Simulation summary

monoclinic Ba$_{2}$Si$_{3}$O$_{8}$ (dibarium trisilicate) in P2$_{1}$, monoclinic, ε$_{biax}$ = -0.75% in the (001) plane
functional: GGA-PBEsol
remark: doubtful
hole conductivity effective mass (directional harmonic mean): 4.718 m_e

rhombohedral C$_{4}$Si in R3m, rhombohedral, +2.4% strain along [0001], no Poisson relaxation
functional: GGA-PBEsol
hole conductivity effective mass (directional harmonic mean): 0.554 m_e
ΔE vs. the undeformed cell: 10.81 meV/atom
uniaxial normal stress (compression negative): 18.87 GPa

Lu2CrAlO6 in P4/mmm
functional: GGA-PBEsol
remark: not the ground state
hole conductivity effective mass (directional harmonic mean): 1.369 m_e
Hill-averaged shear modulus G$_{H}$: 112.9 GPa
polycrystalline Young's modulus (Hill): 288.4 GPa
C$_{11}$: 365.1 GPa
C$_{12}$: 181.2 GPa
C$_{13}$: 101.1 GPa

rhombohedral Ag$_{3}$AsO$_{3}$ in R3c, rhombohedral, ε$_{biax}$ = +1.5% in the (0001) plane
functional: r²SCAN
hole conductivity effective mass (directional harmonic mean): 1.098 m_e
ΔE vs. the undeformed cell: 1.553 meV/atom
average of the two in-plane principal stresses (tension taken as positive): 1.286 GPa